First-principles data

Formula; Space group; Case; Method; Remark; Result
W2Au; #139; -; PET-OMat-S (machine-learned potential); -; formation energy per atom 0.39 eV/atom
Rh5Co7; P3m1; -; DFT-PBEsol; -; net magnetization 1.19 μB/atom
Nb4Au; #69; -; BLYP; -; density of states within about 0.2 eV of the Fermi energy 0.891 states/eV per atom
Ga2CrTeO8; #65; -; DFT-HSE06; -; net magnetization 0.17 μB/atom
TaMo2; #227; -; DFT-PBEsol; -; "density of states within about 0.2 eV of the Fermi energy 1.077 states/eV per atom; shear modulus (VRH average) 56.78 GPa; Hill-averaged Young's modulus 158.4 GPa; elastic modulus C11 305.2 GPa; elastic modulus C12 222.6 GPa; elastic modulus C44 70.27 GPa"
BSe; #166; at 1 GPa; rev-vdW-DF2; -; orientationally averaged effective hole mass (harmonic average) 0.505 m₀
SrCd6ZnAg3; #38; at 6 GPa; DFT-r2SCAN; -; "longest Cd bond length in the first coordination shell 3.394 Å; change in cell volume -7.772 %"
ordered In0.6Al0.4P; #160; -2% biaxial strain in the (11-20) plane; DFT-PBEsol; -; volume 22.8 Å³ per atom
Zn2Ga2N2SO; #6; -; vdW-DF-C09; -; orientationally averaged effective hole mass (harmonic average) 0.325 m₀
NiTaNb2W4; #12; -1% biaxial strain in the (001) plane; DFT-PBEsol; -; "density of states within about 0.2 eV of the Fermi energy 0.788 states/eV per atom; strain energy 4.032 meV per atom; half-trace of the in-plane stress tensor (compression negative) -4.101 GPa"
La2NiSb; Pnma; -; optB88-vdW; doubtful: it includes the strain energy of another functional's geometry; formation energy per atom -0.79 eV/atom
In4Al3P5As2; #160; +1% uniaxial strain along [11-20]; DFT-HSE06; -; volume 24.2 Å³ per atom
Sb2InSn; #123; -2% biaxial strain in the (001) plane; PBEsol+D3(BJ)-ATM+SOC; -; volume 25.8 Å³ per atom
BiAsSb2S3Te3; #6; -; PET-MAD-S 1.6+D3(BJ) (machine-learned potential); -; formation energy per atom -0.18 eV/atom
PbHg2S2Se; #36; -; PET-OMat-S (machine-learned potential); -; minimum optical phonon frequency ω_min at the Γ point (imaginary modes negative) 22.82 1/cm
TaNb5Co4Ni2; #44; -; PET-OMat-S (machine-learned potential); -; minimum optical phonon frequency ω_min at the Γ point (imaginary modes negative) -56.27 1/cm